First-principles data

r2SCAN-D4//ωB97X-D3(BJ) predicts that the gas-phase ligand exchange Zr(N(CH3)2)4 + Al(CH3)3 → Zr(N(CH3)2)3(CH3) + Al(N(CH3)2)(CH3)2 (remark: not checked against measurements) has a reaction enthalpy at 298 K of 5.2 kJ/mol.
ωB97M-V//ωB97X-D3(BJ) gives the reaction of gaseous SiH2I2 with Si(CH3)3(N(CH3)2) to give SiH2IN(CH3)2 and SiI(CH3)3 (remark: not checked against measurements) a reaction enthalpy at 298 K of -35.6 kJ/mol, a Gibbs energy of reaction at 100 °C and 1 bar of -33.8 kJ/mol, a Gibbs energy of reaction at 200 °C and 1 bar of -33.5 kJ/mol, a Gibbs energy of reaction at 300 °C and 1 bar of -33.2 kJ/mol and a Gibbs energy of reaction at 400 °C and 1 bar of -32.8 kJ/mol.
ωB97M-V//ωB97X-D3(BJ) gives the gas-phase protolysis Sc(Me-amd)3 + H2O2 → Sc(Me-amd)2(OOH) + HMe-amd (HMe-amd: N,N'-dimethylacetamidine, Me-amd: N,N'-dimethylacetamidinate) (remark: this method missed its lab check on transition metals' reaction enthalpies) a reaction enthalpy at 298 K of -14.2 kJ/mol, a Gibbs energy of reaction at 100 °C and 1 bar of -26.8 kJ/mol, a Gibbs energy of reaction at 200 °C and 1 bar of -31.0 kJ/mol, a Gibbs energy of reaction at 300 °C and 1 bar of -35.3 kJ/mol and a Gibbs energy of reaction at 400 °C and 1 bar of -39.8 kJ/mol.
r2SCAN-D4//ωB97X-D3(BJ) predicts that the gas-phase abstraction Sc(Me-amd)3 + OH → Sc(CH3NC(CH2)NCH3)(Me-amd)2 + H2O (Me-amd: N,N'-dimethylacetamidinate) (remark: the same calculation in ωB97M-V missed its lab check on transition metals' reaction enthalpies) has a reaction enthalpy at 298 K of -95.9 kJ/mol.
ωB97M-V//ωB97X-D3(BJ) gives the gas-phase insertion reaction of SiHCl with SiHCl3 giving SiH2ClSiCl3 a reaction enthalpy at 298 K of -173.9 kJ/mol, a Gibbs energy of reaction at 100 °C and 1 bar of -113.4 kJ/mol, a Gibbs energy of reaction at 200 °C and 1 bar of -96.3 kJ/mol, a Gibbs energy of reaction at 300 °C and 1 bar of -79.4 kJ/mol and a Gibbs energy of reaction at 400 °C and 1 bar of -62.5 kJ/mol.
r2SCAN-D4//ωB97X-D3(BJ) gives the gas-phase silylation NiCp(NO) + SiH4 → Ni(SiH3)(NO) + CpH (remark: not checked against measurements; spin-contaminated) a reaction enthalpy at 298 K of 212.7 kJ/mol.
PW6B95-D3(BJ)//ωB97X-D3(BJ) predicts that the homogeneous gas reaction in which InH(CH3)2 and BH3 swap ligands to yield InH2(CH3) and BH2CH3 (remark: not checked against measurements) has a reaction enthalpy at 298 K of -37.1 kJ/mol.
PBE0-D3(BJ)//ωB97X-D3(BJ) predicts that the vapor-phase conversion of CoH(PF3)3 into CoH(SiH3)2(PF3)3 via Si2H6 oxidative addition (remark: the same calculation in ωB97M-V missed its lab check on transition metals' reaction enthalpies) has a reaction enthalpy at 298 K of -150.3 kJ/mol.
PW6B95-D3(BJ)//ωB97X-D3(BJ) gives the gas-phase protolysis Zr(N(CH3)2)4 + CH3OH → Zr(N(CH3)2)3(CH3O) + HN(CH3)2 (remark: the same calculation in ωB97M-V missed its lab check on transition metals' reaction enthalpies) a reaction enthalpy at 298 K of -71.1 kJ/mol.
r2SCAN-D4//ωB97X-D3(BJ) gives the gas-phase insertion In(CH3)3 + GeH2 → In(GeH2CH3)(CH3)2 a reaction enthalpy at 298 K of -227.0 kJ/mol.
PBE0-D3(BJ)//ωB97X-D3(BJ) gives the gas-phase reaction Hf(CH3O)(MeCp)2(CH3) + cyclo[NHSiH2NHSiH2] → Hf(NHSiH2NHSiH2(cyclo[C(CH3)CHCHCHCH]))(CH3O)(MeCp)(CH3) (second reactant: a molecular model of a silazane ring of two Si; surface modeled: silicon nitride) (remark: not checked against measurements; the new group bends back onto the metal, which a surface may not allow; a structure keeps a stray imaginary mode) a reaction enthalpy at 298 K of -1.1 kJ/mol.
PBE0-D3(BJ)//ωB97X-D3(BJ) predicts that the homogeneous gas reaction in which SiBr4 and SiH(CH3)3 swap ligands to yield SiHBr3 and SiBr(CH3)3 (remark: not checked against measurements) has a reaction enthalpy at 298 K of -31.5 kJ/mol.
PW6B95-D3(BJ)//ωB97X-D3(BJ) predicts that the gas-phase reaction Hf(MeCp)2(CH3)2 + cyclo[CH2SiH2CH2SiH2] → Hf(CH2SiH2CH2SiH2(cyclo[CHCHCHCHC(CH3)]))(MeCp)(CH3)2 (second reactant: a molecular model of a carbosilane ring of two Si; surface modeled: a low-k organosilicate) (remark: not checked against measurements) has a reaction enthalpy at 298 K of 74.6 kJ/mol.
PBE0-D3(BJ)//ωB97X-D3(BJ) predicts that the homogeneous gas reaction in which TiH3I and SiH4 swap ligands to yield TiH4 and SiH3I (remark: not checked against measurements) has a reaction enthalpy at 298 K of 121.2 kJ/mol.
PW6B95-D3(BJ)//ωB97X-D3(BJ) gives the homogeneous gas reaction in which PtF6 and Al(CH3)2Cl swap ligands to yield PtClF5 and Al(CH3)2F (remark: not checked against measurements; strong spin-orbit coupling is left out) a reaction enthalpy at 298 K of -108.0 kJ/mol.
ωB97M-V//ωB97X-D3(BJ) gives the gas-phase protolysis NbCp(CO)4 + HCOOH → Nb(HCOO)(CO)4 + CpH (remark: this method missed its lab check on transition metals' reaction enthalpies) a reaction enthalpy at 298 K of 93.5 kJ/mol, a Gibbs energy of reaction at 100 °C and 1 bar of 91.6 kJ/mol, a Gibbs energy of reaction at 200 °C and 1 bar of 91.0 kJ/mol, a Gibbs energy of reaction at 300 °C and 1 bar of 90.4 kJ/mol and a Gibbs energy of reaction at 400 °C and 1 bar of 89.7 kJ/mol.
PBE0-D3(BJ)//ωB97X-D3(BJ) predicts that the gas-phase reaction MoH2Cp2 + Si(NH2)(OSiH3)3 → MoH2(NH2)Cp + Si(OSiH3)3(cyclo[CHCHCHCHCH]) (second reactant: a molecular model of an amino group on oxide; surface modeled: silicon oxynitride) (remark: not checked against measurements) has a reaction enthalpy at 298 K of 252.0 kJ/mol.
r2SCAN-D4//ωB97X-D3(BJ) gives the homogeneous gas reaction in which Sn(CH3)Cl and Al(CH3)3 swap ligands to yield Sn(CH3)2 and Al(CH3)2Cl (remark: not checked against measurements) a reaction enthalpy at 298 K of -6.5 kJ/mol.
PBE0-D3(BJ)//ωB97X-D3(BJ) predicts that the gas-phase ligand exchange Ti(CH3)3Br + Al(CH3)3 → Ti(CH3)4 + Al(CH3)2Br (remark: not checked against measurements) has a reaction enthalpy at 298 K of 31.4 kJ/mol.
PBE0-D3(BJ)//ωB97X-D3(BJ) predicts that the gas-phase protolysis Mo(CH2CHCH2)Cp(CO)2 + CH3CH(CH3)OH → Mo(CH3CH(CH3)O)Cp(CO)2 + CH3CHCH2 (remark: the same calculation in ωB97M-V missed its lab check on transition metals' reaction enthalpies) has a reaction enthalpy at 298 K of 55.3 kJ/mol.
PW6B95-D3(BJ)//ωB97X-D3(BJ) gives the vapor-phase silylation Ru(CH2CHCH2)2(1,5-cod) + Si2H6 → Ru(CH2CHCH2)(SiH3)(1,5-cod) + SiH3CH2CHCH2 (cod: 1,5-cyclooctadiene) (remark: not checked against measurements) a reaction enthalpy at 298 K of 21.3 kJ/mol.
PBE0-D3(BJ)//ωB97X-D3(BJ) predicts that the gas-phase abstraction Rh(acac)3 + CH3 → Rh(CH3C(O)CHC(CH2)O)(acac)2 + CH4 (acac: acetylacetonate) (remark: the same calculation in ωB97M-V missed its lab check on transition metals' reaction enthalpies) has a reaction enthalpy at 298 K of -45.6 kJ/mol.
ωB97M-V//ωB97X-D3(BJ) gives the gas-phase ligand exchange SnCl2 + SiH3N(CH3)2 → Sn(N(CH3)2)Cl + SiH3Cl (remark: not checked against measurements) a reaction enthalpy at 298 K of 33.0 kJ/mol, a Gibbs energy of reaction at 100 °C and 1 bar of 39.2 kJ/mol, a Gibbs energy of reaction at 200 °C and 1 bar of 40.9 kJ/mol, a Gibbs energy of reaction at 300 °C and 1 bar of 42.6 kJ/mol and a Gibbs energy of reaction at 400 °C and 1 bar of 44.3 kJ/mol.
r2SCAN-D4//ωB97X-D3(BJ) predicts that V(N(CH3)2)4 + CH3 → V(CH3NCH2)(N(CH3)2)3 + CH4 in the gas phase (remark: the same calculation in ωB97M-V missed its lab check on transition metals' reaction enthalpies; a ground state's spin is unsure) has a reaction enthalpy at 298 K of -58.1 kJ/mol.
CCSD(T)//ωB97X-D3(BJ) gives the abstraction WOCl4(g) + GeH3(g) → WOCl3(g) + GeH3Cl(g) (remark: the same calculation in ωB97M-V missed its lab check on transition metals' reaction enthalpies; strong spin-orbit coupling is left out) a reaction enthalpy at 298 K of -123.0 kJ/mol.
PBE0-D3(BJ)//ωB97X-D3(BJ) gives the gas-phase conversion of SiBr4 to SiBr3NHC(CH3)3 via protonolysis by (CH3)3CNH2 with release of HBr a reaction enthalpy at 298 K of 6.1 kJ/mol.
ωB97M-V//ωB97X-D3(BJ) gives the gas-phase ligand exchange RhHF5 + AlH3 → RhH2F4 + AlH2F (remark: not checked against measurements; a species has a lower, rearranged form; a species is a high-lying quartet, not what would really form) a reaction enthalpy at 298 K of -268.4 kJ/mol, a Gibbs energy of reaction at 100 °C and 1 bar of -276.7 kJ/mol, a Gibbs energy of reaction at 200 °C and 1 bar of -279.4 kJ/mol, a Gibbs energy of reaction at 300 °C and 1 bar of -282.4 kJ/mol and a Gibbs energy of reaction at 400 °C and 1 bar of -285.4 kJ/mol.
ωB97M-V//ωB97X-D3(BJ) predicts that the gas-phase abstraction Cu(P(CH3)3)(acac) + H → Cu(P(CH2)(CH3)2)(acac) + H2 (acac: acetylacetonate) (remark: this method missed its lab check on transition metals' reaction enthalpies) has a reaction enthalpy at 298 K of -13.4 kJ/mol, a Gibbs energy of reaction at 100 °C and 1 bar of -18.2 kJ/mol, a Gibbs energy of reaction at 200 °C and 1 bar of -19.5 kJ/mol, a Gibbs energy of reaction at 300 °C and 1 bar of -20.9 kJ/mol and a Gibbs energy of reaction at 400 °C and 1 bar of -22.2 kJ/mol.
PBE0-D3(BJ)//ωB97X-D3(BJ) (ωB97X-V for some structures) gives the gas-phase reaction Ru(cymene) + Si(OH)3(Si(OH)3) → Ru(Si(OH)3)2(cymene) (second reactant: a molecular model of an oxygen vacancy, which is an Si-Si bond; surface modeled: silica; cymene: p-cymene) (remark: not checked against measurements; the new group bends back onto the metal, which a surface may not allow) a reaction enthalpy at 298 K of -291.8 kJ/mol.
ωB97M-V//ωB97X-D3(BJ) gives the gas-phase conversion of Ni(CH2CHCH2)2 to Ni(CH2CHCH2)(CH3S) via protonolysis by CH3SH with release of CH3CHCH2 (remark: this method missed its lab check on transition metals' reaction enthalpies) a reaction enthalpy at 298 K of 10.3 kJ/mol, a Gibbs energy of reaction at 100 °C and 1 bar of 2.6 kJ/mol, a Gibbs energy of reaction at 200 °C and 1 bar of 0.7 kJ/mol, a Gibbs energy of reaction at 300 °C and 1 bar of -1.0 kJ/mol and a Gibbs energy of reaction at 400 °C and 1 bar of -2.6 kJ/mol.
PW6B95-D3(BJ)//ωB97X-D3(BJ) gives the gas-phase silylation reaction Pt(CH3)2(CO)2 + Si2H6 → Pt(SiH3)(CH3)(CO)2 + SiH3CH3 (remark: not checked against measurements) a reaction enthalpy at 298 K of -85.0 kJ/mol.
ωB97M-V//ωB97X-D3(BJ) gives the homogeneous gas reaction in which RuH2F3 and AlH3 swap ligands to yield RuH3F2 and AlH2F (remark: not checked against measurements; a species has a lower, rearranged form; a species is a high-lying doublet, not what would really form) a reaction enthalpy at 298 K of -326.4 kJ/mol, a Gibbs energy of reaction at 100 °C and 1 bar of -333.4 kJ/mol, a Gibbs energy of reaction at 200 °C and 1 bar of -335.6 kJ/mol, a Gibbs energy of reaction at 300 °C and 1 bar of -337.8 kJ/mol and a Gibbs energy of reaction at 400 °C and 1 bar of -340.0 kJ/mol.